Simulation summary

At the r²SCAN+rVV10 level, BaLaNiSe₃ (space group Cmcm) shows an electron DOS mass m_de of 2.2 m0, an effective density of states for electrons at T = 300 K of 8e+19 cm^-3, an energy offset of the next same-spin conduction band of 0.00 eV, a hole effective mass of 1.8 m0, a valence band DOS mass of 1.8 m0 and a valence band effective density of states N_v at 300 K of 6.1e+19 cm^-3.